Simulation summary

Task: estimate the r²SCAN on HSE06 geometries result for C on O's site next to interstitial H in HfO2 (Pca21) (charge 0, spin 1/2, on the O site with 3 Hf at a mean 2.10 Å, about C1 symmetry, nucleus: Hf with 6 O at 2.05 to 2.27 Å and 1 C at 2.27 Å, 2.27 Å from the atom with the most spin) (remark: this charge is never the stable one; the electron may be partly the host's own; the isotropic part lacks core polarization).
Answer: ¹⁷⁷Hf isotropic hyperfine parameter a_iso 66.7 MHz and ¹⁷⁷Hf anisotropic hyperfine parameter b (A∥ = a + 2b) 7.25 MHz

Q: What does LC-ωPBE-D3(BJ)/SMD//B3LYP-D4 give for the aqueous-phase reaction Ge(SiH₃)₂(OH)-GeH₃ + OH⁻ (Ge–Ge cleavage, SiGe cluster model) (extra explicit waters: 3, etchant: 1 M, mechanism: associative) (remark: this method missed its lab check; the change with temperature is unreliable; ωB97M-V's barriers for Ge and SiGe are far above those from measured etch rates)?
A: The log10 of the per-bond transition state theory rate in s⁻¹ at 80 °C in 1 M etchant is -2.5.

Task: estimate the DFT (r2SCAN) result for P21/c ZrO₂ co-doped with 3.12% Y and 3.12% Gd on the cation sublattice, charge-compensated by vacancies on 1.56% of O sites (fully relaxed Zr₃₀YGdO₆₃ supercell, one special quasi-random structure) (remark: not checked against measurements).
Answer: ΔE relative to the polar Pca2_1 phase -39.6 meV per formula unit

Task: estimate the RPBE ΔSCF on r²SCAN+rVV10 geometries result for a C atom (in C2H6Al; bonded to 3 H and Al) of the adsorbed product of the step AlMe3 → AlMe2* + Me* on uncovered (100) face of copper (0.99 nm⁻² coverage) (remark: not checked against measurements; the product may have lower forms).
Answer: ΔBE(C 1s) vs. C bonded to 3 H and Al in AlMe3(g) (adsorbate-free surface work function added) -1.69 eV

Q: What does r²SCAN ΔSCF give for a W atom (bonded to 2 O at 1.96 to 2.19 Å and 8 W at 2.71 to 3.31 Å; bonded to the added O; in the electrode's outer plane) at interstitial O (1.3 Å outside the electrode's outer plane) in a stack of m-HfO₂(010) between two W(110) contacts (5.6 extra O/nm²) (remark: atoms' shifts narrowly missed their lab check; one small model of the interface)?
A: The W 4f core-level shift (CLS) referenced to the same atom in the defect-free cell is 0.37 eV.

Task: estimate the optB88-vdW//rev-vdW-DF2 result for the surface reaction CHN(CH)CHCHN_ads → CHN(C)CHCHN_ads + H_ads on CoSi₂(110), Co/Si termination (remark: not checked against measurements; the surface itself rearranges).
Answer: ΔrE for separately adsorbed species 0.22 eV

Task: estimate the DFT (LDA) result for a periodic anatase TiO₂/ZrO₂ (001) heterostructure (layering 5/1 (cation planes), σ = 0, SG C2221, ideal anatase cell axes ordered a ≤ b) (remark: not checked against measurements).
Answer: a 3.775 Å, cell length b 3.775 Å, c 9.668 Å and V/Z 34.45 Å³

Task: estimate the HSE06 on r²SCAN geometries result for a Zn atom (bonded to 4 O; 3.85 Å from the defect) at interstitial H (charge -1; as a hydroxyl; nearest metals In at 2.6 Å, In at 2.6 Å, Zn at 2.8 Å, In at 2.9 Å and Zn at 3.1 Å) in amorphous multicomponent oxide with In, Ga and Zn cations in a mole ratio of 2:1:2 (remark: such values missed their lab check; a learned potential made the glass; it may ionize in a larger cell; metals trap two of the electrons, and in HSE06 such forms are almost never as stable as charge +1).
Answer: ⁶⁷Zn NMR quadrupolar coupling parameter C_Q -25.1 MHz

Q: What does DD-r²SCAN give for Mo at an interstitial site in alpha-alumina (R3̄c) (total spin moment of 1 μB in the -1 charge state and 0 μB in the -2 charge state) (remark: one charge is never the lowest (negative U))?
A: The mass-weighted atomic displacement between the relaxed -1 and -2 charge states is 1.23 amu^½ Å and the max. atomic displacement, -1/-2 is 0.09 Å.

Q: What does LAK ΔSCF on r²SCAN geometries give for an O atom (neighbours In at 2.12 Å (which has 6 O), In at 2.13 Å (5 O), In at 2.17 Å (6 O), In at 2.17 Å (6 O)) in a-In₂O₃ (sample 6, generated by quenching, no defect introduced) (remark: not checked against measurements; a learned potential made the glass)?
A: The O 1s core-level shift (CLS) from the mean O binding energy in the pristine film is 0.00 eV.

Q: What does hybrid DFT (HSE06) give for a regular bond between Si and O near the interface of nitrided SiO₂/Si(001) (0.9 Å into the amorphous SiO2 from interface 1, total charge 0, reaction: among the atoms of Si-O + HF, a step that breaks F-H and forms Si-F and O-H) (remark: one path at one site in one model; not checked against measurements)?
A: The energy of the initial state with respect to the neutral site plus free HF is -0.14 eV and the EFS relative to neutral site + HF(g) is 0.95 eV.

Q: What does HSE06-D3(BJ)//r²SCAN+rVV10 give for the reaction N2H4(g) → NH2* + NH2* (dissociative adsorption; NH2 goes to the Al atom and NH2 to the N atom) at two bonded surface atoms (bare Al and bare N) on AlN(101̄0) surface without adsorbates (surface supercell of 1.23 nm²) (remark: r2SCAN+rVV10 missed its lab check on barriers; a lower path may exist; a spin crossing wasn't calculated; one fragment hasn't reached its own site)?
A: The Ea from the adsorbed state is 1.88 eV and the TS energy vs. separated reactants is -0.80 eV.

Q: What does DD-PBE0 on HSE06 geometries give for Y incorporated on the La sublattice adjacent to Ge incorporated on the La sublattice in hexagonal lanthanum oxide (P3̄m1) (charge 0, spin 1/2, about Cs symmetry, nucleus: O with 1 Ge at 1.92 Å, 2 La at 2.47 Å and 1 Y at 2.51 Å, 1.92 Å from the atom with the most spin) (remark: this charge is never the stable one)?
A: The ¹⁷O A_iso is -99.6 MHz, the A_dip(¹⁷O) (A∥ = A_iso + 2A_dip) is -20.9 MHz, the ¹⁷O NQCC is -4.58 MHz and the net spin within the atom's Voronoi cell is 0.141 electrons.

Q: What does binary-encounter-Bethe (BEB) theory on Hartree-Fock orbitals with an ωB97M-V threshold give for gaseous La(iPr-fmd)3 (name: tris(N,N'-diisopropylformamidinato)lanthanum) (remark: not checked against measurements)?
A: The total electron-impact ionization cross section at 50 eV is 66.1 Å², the total electron-impact ionization cross section at 70 eV is 70.7 Å², the total electron-impact ionization cross section at 100 eV is 69.2 Å², the total electron-impact ionization cross section at 200 eV is 55.2 Å², the total electron-impact ionization cross section at 500 eV is 32.5 Å² and the total electron-impact ionization cross section at 1000 eV is 19.7 Å².

Q: What does r²SCAN+rVV10 give for the reaction Si-Si + H2 → Si-H + H-Si of one molecule with one Si-Si bond in Si-rich hydrogenated amorphous silicon nitride (a-SiN:H, 13 at.% H, Si₅₂N₅₆H₁₆ supercell) (at one 2.37 Å bond picked as typical, with the attacked Si bonded to 2 N and 2 Si, and the leaving Si to 1 H, 2 N and 1 Si at angles of 100°, 114° and 119° to the bond) (remark: the glass is a bond-switching model; other bonds change too; the highest of 2 saddles; a higher saddle may lie on the way)?
A: The transition-state ΔZPE with respect to the free molecule and the bare glass is 0.09 eV.

Q: What does DD-PBE0 on HSE06 geometries give for As on Ga's site next to Te on As's site in zinc-blende GaAs (F-43m) (charge 0, spin 1/2, about C3v symmetry, nucleus: Ga with 4 As at 2.45 to 2.46 Å, 8.11 Å from the atom with the most spin, mean of 6 alike)?
A: The net spin within the atom's Voronoi cell is 0.007 electrons.